Computed values

Crystal; Space group; System; Theory; Remark; Substitution energy [eV]
InSc₂N₃; I4/mmm, No. 139; silicon substituting for nitrogen (next to 4 In and 2 Sc), on 1 of 15 sublattice sites; DFT (PBE); -; 5.07
SnMg₂SiN₄; C2, No. 5; gallium substituting for silicon, on 1 of 4 sublattice sites; DFT (PBE); doubtful: it includes the strain energy of another functional's geometry; 3.76
Cd₃Sc; P6₃/mmc, No. 194; tungsten substituting for scandium, on 1 of 6 sublattice sites; DFT (PBE); doubtful: it includes the strain energy of another functional's geometry; 3.54
Ti2Si3C5; P3m1; V substituting for Ti (site 1 of 2), 1 in 6; DFT (PBE); -; 0.89
NiCo₃Si₈; Pmmm, No. 47; copper substituting for cobalt (site 1 of 2), on 1 of 6 sublattice sites; DFT (PBE); -; 1.71
AgLiF₂; I-42d, No. 122; zinc substituting for lithium, on 1 of 8 sublattice sites; MACE-MPA-0 (machine-learned potential); -; 1.58
GeC; P3m1, No. 156; boron substituting for carbon (site 4 of 5), on 1 of 20 sublattice sites; SevenNet-l3i5 (machine-learned potential); -; 0.21
LaB6; Pm-3m; Zr substituting for La, 1 in 4; DFT (r2SCAN); doubtful; 3.35
chalcopyrite ZnGeAs₂; I-42d, No. 122; cadmium substituting for zinc, on 1 of 8 sublattice sites; SevenNet-l3i5 (machine-learned potential); -; 0.38
VMoSeTe₃; P3m1, No. 156; bromine substituting for tellurium (site 1 of 3), on 1 of 12 sublattice sites; MACE-MPA-0 (machine-learned potential); doubtful: it includes the strain energy of another functional's geometry; 0.19
L10 HgPd; -; gallium substituting for mercury, on 1 of 16 sublattice sites; DFT (PBE); doubtful; -0.63
Nb₂SSe₃; P3m1, No. 156; nitrogen substituting for sulfur, on 1 of 4 sublattice sites; PBE+D2; doubtful: it includes the strain energy of another functional's geometry; 1.33
Pb₂SeTe; R-3m, No. 166; thallium substituting for lead, on 1 of 14 sublattice sites; DFT (PBEsol); doubtful; 0.73
cubic Laves phase Co₂Ta; -; nickel substituting for cobalt, on 1 of 16 sublattice sites; DFT (PBE); -; -0.04
Ge₃Si; P3m1, No. 156; aluminum substituting for germanium (site 5 of 9), on 1 of 27 sublattice sites; DFT (PBE); doubtful: it includes the strain energy of another functional's geometry; 0.31
CoTiSi; P31m, No. 157; bismuth substituting for silicon (next to 3 Co and 6 Ti), on 1 of 9 sublattice sites; DFT (PBE); -; 3.02
Be₂SiGeAs₄; I-4, No. 82; aluminum substituting for silicon, on 1 of 5 sublattice sites; DFT (PBE); -; -0.07
Ge2SbAuTe5; P3m1; As substituting for Te (next to 6 Ge), 1 in 20; optB88-vdW; doubtful: it includes the strain energy of another functional's geometry; 0.43
W2SSe3; P3m1; Bi substituting for W (next to 3 S and 3 Se), 1 in 8; PET-OMat-S (machine-learned potential); doubtful: it includes the strain energy of another functional's geometry; 4.91
2H-SiGe; -; phosphorus substituting for germanium, on 1 of 24 sublattice sites; DFT (r2SCAN); doubtful; 0.48
TaTiSi₂; Immm, No. 71; aluminum substituting for silicon, at a (010) biaxial strain of +1% (ordered structure's axes), site fraction 1/16; DFT (PBE); doubtful; 0.20
AuTh; Cmcm, No. 63; zirconium substituting for thorium, on 1 of 12 sublattice sites; DFT (r2SCAN); -; 0.48
CuCoSi₂; Pmc2₁, No. 26; palladium substituting for cobalt, on 1 of 8 sublattice sites; optB86b-vdW; doubtful: it includes the strain energy of another functional's geometry; 0.45
Pb2Sn4S3Se3; Pm; Cl substituting for Se (site 1 of 3), 1 in 6; DFT (PBE); doubtful: it includes the strain energy of another functional's geometry; -0.09
Al₅Co₄Ti₃; Pm, No. 6; magnesium substituting for titanium (site 3 of 3), on 1 of 6 sublattice sites; PET-OMat-S (machine-learned potential); -; 1.14
Ga₆N₅P; P3m1, No. 156; carbon substituting for nitrogen (site 2 of 5), on 1 of 15 sublattice sites; DFT (r2SCAN); -; 1.78
PbBe₂LiGe; P4/nmm, No. 129; arsenic substituting for germanium, on 1 of 6 sublattice sites; WC; doubtful: it includes the strain energy of another functional's geometry; -0.01
Cu3AsSe4; I-42m; Sn substituting for As, 1 in 4; MACE-MPA-0 (machine-learned potential); -; -1.09
Se; P3₁21, No. 152; substitutional bismuth, -2.25% biaxial strain in the (0001) plane, 1/27 doping; DFT (PBE); doubtful: it includes the strain energy of another functional's geometry; 0.10
WTiC₂; R-3m, No. 166; chlorine substituting for carbon, on 1 of 26 sublattice sites; DFT (r2SCAN); -; 1.36
SnPbSe₂; R-3m, No. 166; gallium substituting for tin, on 1 of 7 sublattice sites; BLYP; doubtful: it includes the strain energy of another functional's geometry; -0.10
Al₂Rh; Fm-3m, No. 225; nickel substituting for aluminum, on 1 of 16 sublattice sites; DFT (PBEsol); doubtful; 1.51